{"compound": "NiCl2(10-14) surface with one added formula unit of NiCl2", "system": "reaction Ni(hfac)2* → Ni(hfac)2(g) at the added Ni atom (originally bonded to 4 Cl), 1.44 nm² surface cell", "method": "RPBE//r2SCAN+rVV10", "remark": "not checked against measurements; a structure isn't fully relaxed; another spin state is close in energy; crowded by its periodic images", "etch product desorption energy [eV]": -1.21}
{"compound": "Mg-substituted perovskite SrTiO3 (1 Mg on Sr sites per 4 formula units)", "system": "stress-free, space group Pm", "method": "r2SCAN+rVV10", "remark": "not checked against measurements", "mean Mg–X distance (X = bonded atom) [Å]": 2.114, "shortest Mg–ligand distance [Å]": 2.062, "ECN of Mg": 4.6, "max. Mg displacement from ideal site [Å]": 0.83, "mean Sr–X distance (X = bonded atom) [Å]": 2.646, "shortest Sr–ligand distance [Å]": 2.459}
{"compound": "clean W(110)", "system": "surface W atom (bonded to 2 H and 10 W, and to C and Hf of the adsorbate; 0.1 Å above the adsorbate-free surface's top heavy atom) beside reacted HfCp2Cl2 (split into C10H9ClHf (on W), H (on W) and Cl (on W)), θ = 0.88 nm⁻²", "method": "RPBE ΔSCF on r2SCAN+rVV10 geometries", "remark": "its lab check passed, but had no case like this; other products may be lower", "Fermi-referenced W 4f7/2 XPS binding energy calibrated to a single measured peak [eV]": 31.41, "W 4f7/2 CLS relative to the substrate component [eV]": 0.02}
{"compound": "antipolar orthorhombic (Pbca) Hf0.5Zr0.5O2 with La on 6.25% of the cation sites and Ta on 6.25% of the cation sites", "system": "stress-free, one quasi-random Hf14Zr14La2Ta2O64 cell", "method": "r2SCAN+rVV10", "average Bader charge of La [e]": 2.15, "average Bader charge of Hf [e]": 2.73, "average Bader charge of Zr [e]": 2.69, "average Bader charge of Ta [e]": 3.04, "average Bader charge of O [e]": -1.35}
{"compound": "gas-phase ion-pair formation e⁻ + tBu-amd → (CH3)2CNC(CH3)NC(CH3)3⁺ + CH3⁻ + e⁻", "system": "parent molecule: the neutral radical of the N,N'-di-tert-butylacetamidinato ligand", "method": "ωB97M-V//ωB97X-D3(BJ)", "remark": "not checked against measurements", "reaction threshold energy from thermochemistry at 0 K [eV]": 8.38}
{"compound": "amorphous ternary oxide containing gallium and zinc in a mole ratio of 1 to 5", "system": "Zn atom (neighbours O at 1.92, 1.94, 1.96 and 2.02 Å; nearest metal Ga at 2.70 Å; 2.36 Å from the defect) at interstitial H (charge 0; as H on metal; nearest metals Zn at 1.7 Å, Zn at 1.7 Å, Zn at 2.4 Å, Ga at 3.0 Å and Ga at 3.3 Å)", "method": "LAK on r2SCAN geometries", "remark": "a learned potential made the glass; this form is never the stable one in HSE06", "s contribution to the local spin moment in the PAW sphere [electrons]": -0.002, "p-electron spin moment of the atom within its PAW sphere [electrons]": -0.003, "d contribution to the atomic spin moment inside the PAW sphere [electrons]": 0.002}
{"compound": "isolated neutral Na–Ta diatomic system", "system": "lowest state found, V(r)/(Z_1Z_2e²/4πε_0r)", "method": "scalar-relativistic r2SCAN", "remark": "not checked against measurements; lacks spin-orbit coupling, which matters here", "V(r)/[Z₁Z₂e²/(4πε₀r)] at a separation of 0.9 Å": 0.0109, "V(r)/[Z₁Z₂e²/(4πε₀r)] at a separation of 1 Å": 0.00801, "V(r)/[Z₁Z₂e²/(4πε₀r)] at a separation of 1.1 Å": 0.00593, "V(r)/[Z₁Z₂e²/(4πε₀r)] at a separation of 1.2 Å": 0.00426, "V(r)/[Z₁Z₂e²/(4πε₀r)] at a separation of 1.3 Å": 0.00303, "V(r)/[Z₁Z₂e²/(4πε₀r)] at a separation of 1.4 Å": 0.00217}
{"compound": "the aqueous cleavage of the Si-C bond of Si(OH)2F-CH2SiH3 (a cluster model of SiC or SiCO) by water", "system": "3 further explicit waters, in pure water, associative path", "method": "LC-ωPBE-D3(BJ)/SMD//B3LYP-D4", "remark": "this method missed its lab check", "Gibbs free energy of activation ΔG‡ at 25 °C for the greatest climb from the reactants or any previously reached minimum [kJ mol⁻¹]": 171.5, "log10 of the pseudo-first-order Eyring rate constant per bond in s⁻¹ at 25 °C in pure water": -17.3}
{"compound": "amorphous ternary oxide containing indium and zinc in a mole ratio of 5 to 1", "system": "O atom (bonded to 2 In and 1 Zn; 2.75 Å from the defect) at an O vacancy holding two H (charge 0; as two H on metals; the missing O was bonded to 4 In and 1 Zn; nearest metals Zn at 1.7 Å, In at 2.4 Å, In at 2.6 Å, In at 2.7 Å and In at 2.7 Å)", "method": "LAK on r2SCAN geometries", "remark": "such values missed their lab check; a learned potential made the glass", "NQCC C_Q for ¹⁷O [MHz]": 4.68}
{"compound": "amorphous ternary oxide containing indium and gallium in a mole ratio of 2 to 1", "system": "O atom (bonded to 2 In and 1 Ga; 2.06 Å from the defect) at an O vacancy holding two H (charge +2; as one H on metal and a hydroxyl; the missing O was bonded to 3 In and 1 Ga; nearest metals In at 2.1 Å, Ga at 2.1 Å, In at 2.4 Å, In at 2.6 Å and In at 3.3 Å)", "method": "LAK on r2SCAN geometries", "remark": "such values missed their lab check; a learned potential made the glass", "NQCC C_Q for ¹⁷O [MHz]": 4.97}
{"compound": "Li2PdH2", "space_group": "I4/mmm", "system": "r2SCAN structure", "method": "HSE06 + Boltzmann transport with a constant relaxation time", "remark": "the same calculation in r2SCAN missed its lab check on Hall coefficients for a constant mean free path; so anisotropic that a polycrystal's value can lie far from the mean", "initial slope dρ_H/dB of the ordinary Hall resistivity for B ∥ a at 295 K (negative if electron-like) [×10⁻¹⁰ m³/C]": -4.06, "initial slope dρ_H/dB of the ordinary Hall resistivity at 295 K for B ∥ c (negative if electron-like) [×10⁻¹⁰ m³/C]": -3.63, "low-field ordinary Hall constant at 295 K, averaged over field directions (positive if hole-like) [×10⁻¹⁰ m³/C]": -3.92}
{"compound": "aqueous Si(OH)-Si under the dimer of a nine-atom cage cut from Si(100) and capped with H", "system": "prior to attack on the bond marked by the dash", "method": "B3LYP-D4/C-PCM", "r(Si–Si_leaving) [Å]": 2.359}